Calculated properties

* RuPd2Pt3Si3 (Amm2): r2SCAN crystallographic density D_x 12.55 g/cc, average distance from each atom to its closest neighbor 2.424 Å, lattice parameter a 3.710 Å, lattice constant b 10.37 Å, c lattice constant 6.768 Å, average of the 12 shortest interatomic distances from the Pt site 2.753 Å
* ordered Hf0.5Zr0.5O2 (P21/c): PBEsol minimum distance from Zr to any other atom 2.093 Å
* yttrium scandium nitride (YSc4N5) (I4/m): PET-MAD-S 1.6 (machine-learned potential) wavenumber of the lowest-lying optical phonon at the Brillouin zone centre (negative if imaginary) 205.5 1/cm
* rock-salt rubidium chloride (Fm-3m), biaxial ε_∥ = +1.5%, (001) plane: PBEsol ε_s 6 [experiment: unstrained RbCl (Fm-3m): static permittivity = 4.89 (290 K)]
* Sn4S5Se3 (Cm): PBEsol+D3 (remark: doubtful: it includes the strain energy of another functional's geometry) enthalpy of formation -0.5 eV per atom
* Ba2Hf2P3F3 (P-6m2): PBEsol enthalpy of formation -1.9 eV per atom
* BiSbTe3, free-standing 2D crystal, strained +6% along both in-plane axes: PET-OMAD-S (machine-learned potential) elastic strain energy 39.21 meV atom⁻¹, average in-plane stress σ_2D (+ tensile, − compressive) 2.923 N/m
* VTiGe2Si2 (C2): rSCAN calculated VBM–CBM gap 0.0 eV